With r2SCAN+rVV10, we obtain for P63/mmc MnSb(10-10) on Pnma GdScO3(001) a shortest nearest-neighbour distance across the interface of 1.98 Å and an interface dipole of 1.17 eV.
With r2SCAN+rVV10, we obtain for P63mc ZnO (11-20) with a Pm-3m LaB6 (111) overlayer a shortest nearest-neighbour distance across the interface of 1.52 Å and an interface dipole of -0.62 eV.